DFT results

r²SCAN predicts that a Ga atom (bonded to 4 O; 3.88 Å from the defect) at an O vacancy (charge 0; the missing O was bonded to 3 Ga; nearest metals Ga at 1.6 Å, Ga at 1.7 Å, Ga at 2.4 Å, Zn at 3.0 Å and Zn at 3.4 Å) in amorphous oxide of Ga and Zn in the atomic ratio 1:1 (remark: not checked against measurements; a learned potential made the glass; with the core hole its sign may differ) has a ΔE<sub>B</sub>(Ga 1s, initial state) with respect to the pristine-film Ga average of 0.36 eV and an initial-state Ga 1s core-level binding energy shift relative to the same atom in the defect-free structure of 0.20 eV.